Relaxed structures from a DFT study of interstitial Na at the Cd core of the 30° Shockley partial in CdTe (F-43m)

They can include metastable forms and reference structures, such as a clean host or a free molecule. Learned potentials proposed many of the starting structures, and made any amorphous part.

The defect in the dipole's cell (Cd288NaTe288, charge +1), relaxed in r2SCAN:
577
Lattice="24.8616 -22.7179 1.0841 23.4425 22.7179 -1.3517 0 0 18.5481" pbc="T T T"
Cd 33.183 11.886 -0.659
Cd 17.087 11.75 -0.553
Te 17.124 14.615 -0.551
Te 19.812 7.055 -0.491
Te 27.886 7.078 -0.458
Cd 30.514 8.104 -0.479
Te 22.478 10.844 -0.488
Te 30.515 10.915 -0.54
Cd 25.151 11.804 -0.485
Te 25.174 14.64 -0.462
Cd 19.817 15.55 -0.472
Cd 27.849 15.62 -0.504
Cd 27.959 4.252 -0.35
Cd 22.482 8.002 -0.448
Te 19.881 18.403 -0.391
Te 27.896 18.449 -0.42
Cd 22.579 19.372 -0.372
Cd 17.442 0.374 -0.056
Cd 25.469 0.477 -0.095
Te 20.349 -4.256 0.127
Te 28.43 -4.259 0.073
Cd 31.106 -3.352 0.098
Cd 23.004 -3.321 0.064
Cd 33.584 0.477 0.052
Te 36.622 -4.205 0.195
Te 17.764 -8.037 0.344
Cd 36.603 -7.103 0.318
Cd 15.042 -3.244 0.345
Cd 12.419 -7.069 0.615
Cd 39.34 -3.395 0.606
Te 9.739 -8.024 0.733
Te 12.398 -4.276 0.69
Cd 7.136 -3.277 0.849
Te 39.615 -0.514 0.908
Te 47.588 -0.501 0.853
Cd 44.946 0.467 0.914
Te 7.233 -0.446 0.963
Cd 4.599 0.503 1.086
Te 4.871 3.335 1.325
Cd 7.594 4.253 1.336
Cd 39.967 4.387 1.326
Te 7.654 7.108 1.44
Te 39.934 7.184 1.409
Cd 37.293 0.782 1.587
Te 13.117 3.178 1.615
Te 37.254 3.529 1.648
Cd 10.372 7.973 1.553
Cd 34.546 8.146 1.637
Te 34.535 10.948 1.647
Cd 13.07 11.777 1.639
Te 15.763 7.031 1.733
Cd 15.774 4.164 1.782
Te 31.906 7.126 1.796
Cd 18.439 7.971 1.82
Te 18.444 10.83 1.772
Te 26.505 10.861 1.83
Cd 21.124 11.773 1.829
Cd 29.165 11.853 1.787
Te 21.157 14.621 1.846
Te 29.179 14.675 1.811
Te 21.268 3.299 1.933
Cd 31.913 4.316 1.914
Te 23.858 7.078 1.876
Cd 26.522 8.029 1.864
Cd 23.84 15.581 1.86
Te 23.896 18.422 1.94
Cd 26.582 19.404 1.906
Cd 13.591 0.306 1.985
Te 29.305 3.294 1.976
Cd 23.927 4.243 1.97
Te 26.881 -0.496 2.184
Cd 21.489 0.473 2.182
Cd 29.517 0.474 2.165
Te 18.861 -0.489 2.26
Te 34.955 -0.521 2.29
Cd 24.404 -18.445 2.441
Te 24.379 -4.26 2.383
Te 32.494 -4.261 2.435
Cd 27.041 -3.335 2.381
Te 21.715 -19.423 2.514
Te 24.472 -15.609 2.527
Cd 27.162 -14.66 2.5
Te 27.178 -11.815 2.524
Cd 29.865 -10.893 2.54
Te 21.783 -8.029 2.542
Te 29.852 -8.037 2.496
Cd 24.453 -7.097 2.485
Cd 32.537 -7.136 2.548
Cd 35.196 -3.431 2.497
Cd 19.002 -3.312 2.453
Cd 19.185 -14.612 2.622
Te 35.246 -11.871 2.621
Cd 21.826 -10.856 2.567
Te 16.368 -4.287 2.628
Te 19.149 -11.798 2.666
Te 37.947 -8.059 2.65
Cd 16.421 -7.094 2.672
Cd 13.778 -10.843 2.849
Cd 40.646 -7.168 2.849
Te 13.754 -8.038 2.915
Te 40.702 -4.297 2.922
Cd 43.42 -3.374 3.013
Cd 11.123 -3.275 3.036
Cd 8.412 -7.068 3.061
Te 8.439 -4.253 3.149
Te 43.602 -0.524 3.225
Cd 41.001 0.513 3.239
Te 11.186 -0.472 3.328
Cd 8.576 0.537 3.263
Te 3.266 -0.474 3.397
Cd 0.621 0.481 3.448
Te 41.186 3.316 3.627
Te 8.948 3.346 3.662
Cd 38.6 8.128 3.742
Cd 11.718 4.174 3.864
Te 11.701 7.043 3.895
Te 35.909 7.222 3.942
Cd 35.862 4.433 3.986
Cd 14.397 7.945 4.047
Te 14.409 10.822 3.97
Cd 33.181 11.884 3.975
Te 17.212 3.28 4.144
Cd 30.539 8.075 4.119
Te 30.521 10.894 4.09
Cd 17.091 11.755 4.087
Te 17.127 14.619 4.085
Cd 27.849 15.622 4.137
Te 33.291 3.33 4.211
Cd 19.877 4.221 4.242
Te 19.817 7.067 4.152
Te 27.889 7.09 4.183
Cd 22.489 8.006 4.193
Te 22.48 10.848 4.15
Cd 25.154 11.804 4.15
Te 25.174 14.641 4.175
Cd 19.82 15.551 4.166
Te 19.882 18.403 4.246
Te 27.896 18.451 4.215
Te 25.302 3.296 4.298
Cd 27.943 4.265 4.292
Cd 22.579 19.37 4.266
Te 14.899 -0.505 4.497
Te 22.873 -0.484 4.497
Te 30.872 -0.512 4.491
Cd 25.516 0.469 4.492
Cd 33.468 0.531 4.532
Cd 17.516 0.47 4.584
Cd 28.409 -18.444 4.733
Te 28.422 -4.268 4.703
Cd 31.097 -3.357 4.744
Cd 23.018 -3.314 4.699
Te 25.709 -19.404 4.755
Cd 20.435 -18.433 4.84
Te 28.49 -15.6 4.816
Cd 31.191 -14.678 4.848
Cd 25.834 -10.877 4.841
Te 25.807 -8.036 4.806
Cd 28.483 -7.116 4.808
Te 20.367 -4.262 4.769
Te 36.631 -4.231 4.848
Te 20.473 -15.607 4.932
Cd 23.157 -14.649 4.851
Te 23.154 -11.816 4.883
Te 31.213 -11.821 4.861
Cd 33.914 -10.928 4.94
Te 33.915 -8.051 4.874
Cd 20.433 -7.086 4.865
Cd 15.025 -3.281 4.946
Cd 17.808 -10.855 4.994
Te 17.772 -8.042 4.984
Cd 36.603 -7.123 4.959
Te 15.126 -11.784 5.155
Cd 39.343 -3.392 5.242
Cd 12.421 -7.08 5.251
Te 12.394 -4.278 5.35
Te 9.738 -8.025 5.371
Cd 7.138 -3.282 5.478
Te 39.597 -0.51 5.542
Te 47.589 -0.503 5.493
Te 7.247 -0.45 5.588
Cd 44.95 0.468 5.554
Cd 4.611 0.503 5.721
Cd 12.49 0.302 5.828
Te 4.881 3.334 5.962
Cd 7.61 4.247 5.994
Cd 39.964 4.382 5.962
Te 39.933 7.18 6.045
Te 7.659 7.102 6.086
Cd 37.244 0.76 6.196
Te 13.034 3.167 6.183
Cd 10.381 7.953 6.235
Te 37.257 3.513 6.282
Cd 34.542 8.146 6.268
Te 34.536 10.949 6.282
Cd 13.067 11.77 6.278
Cd 15.742 4.072 6.439
Te 15.739 6.969 6.374
Te 31.904 7.126 6.429
Te 18.435 10.81 6.41
Cd 29.173 11.837 6.415
Te 29.178 14.661 6.445
Cd 31.929 4.313 6.522
Te 23.865 7.078 6.514
Cd 18.406 7.945 6.46
Cd 26.526 8.036 6.501
Te 26.506 10.866 6.468
Cd 21.114 11.762 6.467
Te 21.152 14.613 6.484
Cd 23.835 15.576 6.497
Cd 26.582 19.403 6.544
Te 21.273 3.297 6.577
Te 29.313 3.292 6.606
Cd 23.929 4.241 6.608
Te 23.896 18.418 6.578
Te 26.868 -0.497 6.82
Te 34.883 -0.519 6.814
Cd 21.516 0.468 6.802
Cd 29.506 0.466 6.797
Te 18.883 -0.481 6.888
Te 24.381 -4.26 7.023
Cd 27.045 -3.333 7.012
Cd 24.4 -18.445 7.078
Cd 27.159 -14.66 7.135
Te 29.85 -8.04 7.129
Cd 24.452 -7.096 7.122
Te 32.494 -4.273 7.072
Cd 35.185 -3.399 7.123
Cd 18.989 -3.308 7.071
Te 21.711 -19.422 7.151
Te 24.471 -15.609 7.163
Te 27.175 -11.816 7.159
Cd 21.826 -10.856 7.206
Cd 29.862 -10.894 7.174
Te 21.782 -8.03 7.184
Cd 32.538 -7.143 7.18
Cd 19.183 -14.615 7.26
Te 35.246 -11.885 7.269
Te 19.149 -11.801 7.305
Te 37.952 -8.07 7.289
Cd 16.423 -7.078 7.3
Te 16.357 -4.275 7.258
Cd 13.777 -10.839 7.484
Cd 40.648 -7.168 7.485
Te 13.758 -8.034 7.553
Te 40.704 -4.297 7.558
Cd 8.406 -7.072 7.7
Cd 43.421 -3.372 7.65
Cd 11.082 -3.216 7.666
Te 8.423 -4.259 7.787
Te 43.6 -0.522 7.86
Cd 8.642 0.429 7.903
Cd 40.997 0.512 7.864
Te 3.27 -0.474 8.029
Cd 0.623 0.48 8.086
Te 11.231 -0.485 8.158
Te 8.93 3.283 8.31
Te 41.182 3.314 8.266
Cd 38.598 8.128 8.375
Cd 11.702 4.031 8.522
Te 11.709 6.948 8.548
Cd 35.864 4.429 8.607
Te 35.908 7.219 8.575
Te 14.402 10.812 8.608
Cd 33.18 11.88 8.609
Cd 14.378 7.934 8.672
Cd 30.541 8.069 8.749
Te 30.522 10.889 8.728
Cd 17.086 11.749 8.721
Te 17.123 14.615 8.723
Te 17.2 3.229 8.788
Te 33.29 3.334 8.847
Te 19.813 7.055 8.783
Te 27.89 7.09 8.822
Cd 22.484 8 8.823
Te 22.478 10.843 8.786
Cd 25.152 11.801 8.788
Te 25.174 14.638 8.812
Cd 19.816 15.55 8.802
Cd 27.848 15.62 8.767
Te 25.306 3.296 8.938
Cd 19.849 4.205 8.871
Cd 27.948 4.265 8.907
Te 19.88 18.402 8.884
Te 27.895 18.449 8.853
Cd 22.578 19.371 8.902
Te 14.858 -0.557 8.956
Te 22.867 -0.483 9.14
Te 30.868 -0.515 9.132
Cd 25.51 0.468 9.124
Cd 33.463 0.531 9.062
Cd 17.439 0.374 9.211
Te 28.423 -4.27 9.338
Cd 23.009 -3.315 9.33
Te 25.709 -19.404 9.389
Cd 28.41 -18.446 9.364
Te 25.807 -8.038 9.442
Cd 28.484 -7.119 9.441
Te 20.355 -4.253 9.4
Cd 31.097 -3.36 9.372
Cd 20.431 -18.436 9.479
Te 28.485 -15.601 9.451
Cd 23.157 -14.652 9.488
Cd 31.183 -14.673 9.481
Te 23.155 -11.818 9.52
Te 31.21 -11.818 9.496
Cd 25.835 -10.879 9.479
Te 33.913 -8.043 9.512
Cd 20.428 -7.077 9.502
Te 36.634 -4.239 9.465
Te 20.473 -15.61 9.57
Cd 33.908 -10.914 9.571
Cd 17.807 -10.85 9.629
Te 17.766 -8.036 9.618
Cd 36.606 -7.13 9.591
Cd 15.041 -3.245 9.617
Te 15.125 -11.784 9.79
Cd 12.418 -7.071 9.888
Cd 39.342 -3.4 9.878
Te 9.739 -8.029 10.006
Te 12.398 -4.279 9.963
Cd 7.135 -3.277 10.122
Te 47.586 -0.502 10.13
Te 39.618 -0.518 10.18
Te 7.231 -0.447 10.238
Cd 44.944 0.465 10.192
Cd 4.598 0.503 10.361
Te 4.871 3.335 10.6
Cd 7.594 4.253 10.61
Cd 39.958 4.381 10.601
Te 7.654 7.107 10.715
Te 39.931 7.179 10.68
Cd 37.28 0.779 10.81
Cd 10.372 7.973 10.827
Te 13.117 3.178 10.889
Te 37.244 3.522 10.926
Cd 34.543 8.144 10.898
Te 34.535 10.945 10.918
Cd 13.07 11.776 10.917
Te 15.762 7.032 11.008
Te 18.443 10.83 11.046
Cd 29.166 11.851 11.04
Cd 15.774 4.164 11.055
Te 31.908 7.115 11.066
Cd 18.438 7.972 11.093
Cd 26.522 8.03 11.137
Te 26.506 10.862 11.106
Cd 21.123 11.773 11.102
Te 21.156 14.621 11.12
Te 29.18 14.673 11.079
Cd 23.839 15.581 11.133
Te 21.269 3.301 11.209
Te 29.313 3.296 11.239
Cd 23.928 4.244 11.242
Cd 31.932 4.301 11.158
Te 23.859 7.08 11.151
Te 23.896 18.422 11.215
Cd 26.581 19.404 11.18
Te 34.928 -0.585 11.316
Cd 13.591 0.306 11.256
Cd 21.486 0.473 11.43
Cd 29.506 0.476 11.421
Te 18.858 -0.49 11.526
Te 26.873 -0.499 11.454
Cd 27.04 -3.338 11.64
Cd 24.403 -18.446 11.715
Te 24.378 -4.262 11.654
Te 32.49 -4.271 11.713
Cd 19.002 -3.312 11.723
Te 21.714 -19.424 11.787
Te 24.471 -15.61 11.801
Cd 27.16 -14.662 11.774
Te 27.176 -11.818 11.797
Cd 21.824 -10.858 11.841
Cd 29.863 -10.897 11.813
Te 21.782 -8.031 11.816
Te 29.849 -8.042 11.767
Cd 24.452 -7.099 11.757
Cd 32.535 -7.146 11.823
Cd 35.201 -3.473 11.761
Cd 19.182 -14.616 11.895
Te 35.245 -11.872 11.895
Te 19.146 -11.801 11.939
Te 37.946 -8.061 11.934
Cd 16.421 -7.095 11.944
Te 16.367 -4.287 11.9
Cd 13.778 -10.845 12.121
Cd 40.646 -7.17 12.124
Te 13.754 -8.04 12.188
Te 40.701 -4.298 12.198
Cd 8.412 -7.068 12.331
Cd 43.42 -3.374 12.288
Cd 11.122 -3.275 12.309
Te 8.439 -4.253 12.421
Te 43.594 -0.524 12.502
Cd 8.577 0.537 12.537
Cd 40.99 0.51 12.515
Te 11.186 -0.472 12.6
Te 3.266 -0.473 12.672
Cd 0.621 0.481 12.723
Te 8.948 3.346 12.936
Te 41.186 3.313 12.899
Cd 38.595 8.118 13.011
Cd 11.718 4.174 13.138
Te 11.701 7.044 13.169
Te 35.902 7.203 13.207
Te 14.408 10.824 13.249
Cd 33.184 11.888 13.242
Cd 35.854 4.413 13.266
Cd 14.397 7.946 13.322
Cd 30.518 8.101 13.344
Te 17.211 3.279 13.418
Te 19.816 7.068 13.426
Te 22.48 10.85 13.424
Te 30.518 10.914 13.357
Cd 17.092 11.756 13.362
Cd 25.153 11.807 13.423
Te 17.127 14.619 13.361
Te 25.175 14.642 13.449
Cd 19.82 15.551 13.44
Cd 27.85 15.621 13.406
Cd 33.577 0.427 13.511
Te 33.271 3.294 13.514
Cd 19.874 4.222 13.514
Cd 27.964 4.254 13.549
Te 27.889 7.081 13.462
Cd 22.487 8.008 13.465
Te 19.882 18.403 13.522
Te 27.897 18.451 13.488
Cd 22.58 19.37 13.541
Te 25.313 3.306 13.578
Cd 25.463 0.482 13.709
Te 14.899 -0.505 13.767
Te 22.838 -0.492 13.762
Te 30.878 -0.503 13.778
Cd 17.517 0.47 13.852
Te 25.71 -19.404 14.028
Cd 28.41 -18.444 14.007
Te 20.361 -4.267 14.042
Te 28.423 -4.265 13.971
Cd 31.101 -3.372 14.022
Cd 23.012 -3.323 13.965
Cd 20.436 -18.435 14.113
Te 28.49 -15.599 14.09
Cd 23.156 -14.65 14.124
Cd 31.191 -14.677 14.122
Te 31.213 -11.82 14.136
Cd 25.834 -10.878 14.114
Te 33.916 -8.052 14.149
Te 25.807 -8.036 14.079
Cd 20.429 -7.091 14.137
Cd 28.485 -7.119 14.077
Te 36.624 -4.213 14.131
Te 20.471 -15.609 14.206
Te 23.153 -11.817 14.156
Cd 33.915 -10.93 14.214
Cd 36.601 -7.112 14.238
Cd 15.025 -3.28 14.218
Cd 17.804 -10.861 14.266
Te 17.767 -8.047 14.257
Te 15.121 -11.792 14.427
Cd 12.421 -7.078 14.523
Cd 39.345 -3.392 14.516
Te 9.738 -8.021 14.643
Te 12.394 -4.276 14.623
Cd 7.139 -3.281 14.751
Te 39.577 -0.509 14.823
Te 47.587 -0.502 14.767
Cd 44.948 0.468 14.828
Te 7.248 -0.449 14.862
Cd 4.612 0.504 14.995
Cd 12.49 0.302 15.099
Te 4.881 3.335 15.236
Cd 39.975 4.382 15.234
Cd 7.611 4.248 15.268
Te 39.928 7.178 15.319
Te 7.66 7.104 15.36
Cd 37.219 0.75 15.476
Te 13.034 3.167 15.456
Cd 10.382 7.954 15.51
Cd 34.592 8.172 15.536
Te 37.264 3.504 15.553
Te 15.739 6.968 15.649
Te 34.542 10.969 15.555
Cd 13.066 11.78 15.554
Cd 15.742 4.07 15.713
Te 31.901 7.256 15.705
Cd 18.405 7.946 15.734
Te 18.435 10.81 15.684
Te 26.504 10.866 15.742
Cd 21.114 11.763 15.741
Cd 29.166 11.845 15.687
Te 29.177 14.668 15.718
Cd 31.924 4.512 15.805
Te 23.862 7.08 15.788
Cd 26.522 8.039 15.774
Te 21.154 14.613 15.758
Cd 23.836 15.577 15.771
Cd 26.585 19.402 15.817
Te 21.271 3.299 15.85
Te 29.352 3.258 15.885
Cd 23.923 4.245 15.883
Te 23.898 18.419 15.852
Na 32.114 1.429 16.003
Te 26.708 -0.561 16.091
Te 34.814 -0.474 16.082
Cd 29.275 0.363 16.065
Cd 21.504 0.471 16.078
Te 18.875 -0.482 16.162
Te 24.357 -4.282 16.297
Te 32.495 -4.273 16.349
Cd 27.03 -3.403 16.289
Cd 18.988 -3.308 16.345
Te 21.713 -19.422 16.424
Cd 24.401 -18.444 16.352
Te 24.471 -15.608 16.437
Cd 27.159 -14.659 16.409
Te 27.175 -11.814 16.433
Cd 29.862 -10.892 16.448
Te 29.85 -8.036 16.404
Cd 24.442 -7.117 16.397
Cd 35.174 -3.37 16.399
Cd 19.18 -14.618 16.534
Te 35.247 -11.883 16.545
Cd 21.822 -10.865 16.48
Te 21.772 -8.039 16.458
Cd 32.54 -7.15 16.457
Te 16.355 -4.273 16.532
Te 19.144 -11.804 16.579
Te 37.949 -8.058 16.568
Cd 16.426 -7.075 16.573
Cd 13.787 -10.83 16.757
Te 13.76 -8.027 16.827
Cd 40.649 -7.166 16.76
Te 40.702 -4.294 16.835
Cd 43.42 -3.371 16.925
Cd 11.083 -3.214 16.94
Cd 8.407 -7.07 16.973
Te 8.424 -4.257 17.061
Te 43.594 -0.521 17.133
Cd 40.991 0.516 17.138
Cd 8.644 0.43 17.177
Te 3.271 -0.474 17.302
Te 11.233 -0.484 17.431
Cd 0.625 0.481 17.358
Te 41.186 3.317 17.539
Te 8.93 3.283 17.584
Cd 38.602 8.128 17.653
Cd 11.702 4.03 17.796
Te 11.709 6.949 17.822
Cd 35.895 4.431 17.874
Te 35.907 7.22 17.853
Cd 14.379 7.934 17.945
Te 14.403 10.813 17.879
Te 17.199 3.228 18.063
Te 33.303 3.335 18.14
Cd 19.846 4.205 18.147
Te 14.86 -0.556 18.234
Te 25.311 3.298 18.207
Te 22.839 -0.489 18.422
Te 30.896 -0.48 18.38
Cd 28.411 -18.445 18.638
Te 25.711 -19.404 18.663
Te 28.486 -15.599 18.725
Te 25.812 -8.034 18.717
Cd 28.491 -7.115 18.72
Cd 20.436 -18.434 18.752
Te 20.474 -15.608 18.843
Cd 31.184 -14.67 18.755
Cd 23.159 -14.65 18.762
Te 23.157 -11.816 18.795
Te 31.212 -11.814 18.77
Cd 25.838 -10.876 18.754
Cd 33.91 -10.912 18.846
Te 33.916 -8.039 18.788
Cd 20.425 -7.08 18.778
Cd 17.806 -10.851 18.904
Te 15.124 -11.784 19.065
